DFT (r2SCAN) predicts that Sc2IrAu in P4/mmm has a CIELAB lightness L* of 70, an a* (CIELAB colour) of 7, a CIELAB yellow-blue coordinate b* of 13 and a C* value in CIELAB color space of 15.